Computed values

Calculations on a metal with a share of the trapped electrons at interstitial H (charge -1; with two electrons trapped on metals) in amorphous In-Ga-Zn-O (In:Ga:Zn = 1:2:1) with LAK ΔSCF on r2SCAN geometries (remark: not checked against measurements; a learned potential made the glass; some sites may ionize in a larger cell; most sites include a lasting rearrangement of the glass; most sites are probably less stable than at charge +1) yield a dispersion (1 s.d.) of gallium 2p core-level shifts among the 17 such sites occupied by gallium of 0.36 eV and a dispersion (1 s.d.) of indium 3d core-level shifts among the 27 such sites occupied by indium of 0.32 eV.